Calculated properties

Calculations on Co5Al6 (Immm) with TM yield a density of states N(E) averaged over approximately E_F ± 0.4 eV of 0.431 states/eV per atom.

Calculations on Hf4NbS8Te2 (P3m1) (uniaxial [11-20] strain of +1%) with LDA yield a density of states N(E) averaged over approximately E_F ± 0.4 eV of 0.300 states/eV per atom.